Simulation summary

disodium triselenide (Cmc2_1) was studied in GGA-PBEsol, where its mean electron effective mass equals 0.32 electron masses.
Within GGA-PBEsol, Hf2SnSiO8 (P-1) is found to have a mean electron effective mass of 0.55 electron masses.
Within DFT-LDA, Ga2Al3As2SbP2 (Cm) (remark: doubtful) is found to have a mean electron effective mass of 0.36 electron masses.
Within GGA-PBEsol, zinc cadmium tin oxide (ZnCdSn2O6) (Cm) is found to have a mean electron effective mass of 0.17 electron masses.
niobium vanadium oxide (NbVO5) (Pmn2_1) was studied in GGA-PBE, where its mean electron effective mass equals 1.66 electron masses.
Within rev-vdW-DF2, a 2D sheet of bismuth(III) bromide (C2/m) (layer count 1) is found to have a mean electron effective mass of 0.49 electron masses.
Within GGA-PBEsol, LiY3S3Se2 (P-62m) is found to have a mean electron effective mass of 0.55 electron masses.
Within GGA-PBE, Ga2Al3As3Sb2 (Cm) is found to have a mean electron effective mass of 0.04 electron masses.